Simulation summary

Q: What does r2SCAN give for an As vacancy defect (Vac_As) in cubic BAs (F-43m, cubic) (net magnetization 1 μB (q = 0), 0 μB (q = -1)) (remark: the same atoms are lower as another defect; the spin is unsure; may be a broken-symmetry spin state; such energies were too low in their lab check)?
A: The vertical luminescence energy for conduction-band electron capture, initial defect charge 0 is 0.55 eV, the vertical photoionization energy for electron emission from charge state -1 is 0.67 eV, the vertical emission energy for radiative capture of a hole by the defect in charge state -1 is 0.71 eV and the Franck-Condon photoionization energy for hole release from charge 0 is 0.82 eV.

Q: What does DD-r²SCAN give for a vacancy of O next to a vacancy of O in HfZrO4 (Pc) (on the O site with 2 Hf + 1 Zr neighbours at a mean 2.11 Å and the O site with 2 Hf + 2 Zr neighbours at a mean 2.19 Å, net spin 0 μB at charge -2 and 1 μB at charge -3) (remark: one charge is never the lowest (negative U); the host also self-traps holes; such values missed their lab check)?
A: The vertical emission energy for radiative capture of a hole by the defect in charge state -3 is 4.83 eV.

Task: estimate the HSE06 result for Ag on Ge's site in rutile GeO2 (P42/mnm) (net spin 1 μB at charge 0 and 2 μB at charge -1) (remark: such energies were too low in their lab check).
Answer: vertical luminescence energy for conduction-band electron capture, initial defect charge 0 1.34 eV, vertical photoionization energy for electron emission from charge state -1 3.20 eV, vertical emission energy for radiative capture of a hole by the defect in charge state -1 0.58 eV and Franck-Condon photoionization energy for hole release from charge 0 2.43 eV

Q: What does DD-r²SCAN give for K incorporated on the Ga sublattice (K_Ga) in β-Ga2O3 (C2/m, monoclinic) (4-coordinate Ga site, mean Ga–O bond length 1.84 Å, spin-only moments 4 μB (charge +2) and 3 μB (charge +1), charge +1 in a higher-lying local minimum) (remark: the same atoms are lower as another defect; the spin is unsure; such values missed their lab check)?
A: The vertical luminescence energy for conduction-band electron capture, initial defect charge +2 is 3.10 eV.